Ta-Sn compound TaSn₂ (space group P3₁12, No. 151), Al_Sn, 1 out of 18 by GGA-PBEsol -> DOS within ~0.4 eV of E_F 0.421 states/eV per atom
ruthenium aluminum silicide (Ru₂AlSi) (space group P4/mmm, No. 123), (110) slab, film thickness 4.1 Å by PBEsol+DMFT -> maximum long-time d-shell magnetic moment in the paramagnetic phase 0.161 μB, instantaneous d-shell moment (maximum over sites) 1.447 μB, m*/m_band 1.233
strontium zinc tungstate (Sr₂ZnWO₆) (space group I4/m, No. 87), (100) slab, film thickness 8.3 Å by LDA (remark: doubtful: it includes the strain energy of another functional's geometry) -> γ_surf 1.59 J m⁻²
Co-Ag compound Co₅Ag₃ (space group P3m1, No. 156) by LDA -> DOS within ~0.4 eV of E_F 1.032 states/eV per atom, degree of spin polarisation around E_F -62.26 %, maximum local spin moment 1.641 μB
Ru-Ir-Co compound Ru₅Ir₆Co (space group Immm, No. 71), (001) slab, film thickness 11.3 Å by GGA-PBEsol -> DOS within ~0.2 eV of E_F 1.272 states/eV per atom, degree of spin polarisation around E_F -4.20 %, maximum local spin moment 0.601 μB
Pd-Ag-Zn compound Pd₂AgZn (space group Fm3̄m, No. 225), Pt_Pd, 1 out of 16 by r2SCAN+rVV10 -> DOS within ~0.4 eV of E_F 0.217 states/eV per atom
Zn₅In₂Te₆Se₂ (space group Cm, No. 8) by HSE -> computed band-gap energy 1.37 eV
ZnGa₄GeN₆ (space group Cm, No. 8), V_Ga⁰ (site 2 of 2), supercell size: 36 atoms by r²SCAN -> total spin moment per cell 3 μB, maximum local spin moment 0.660 μB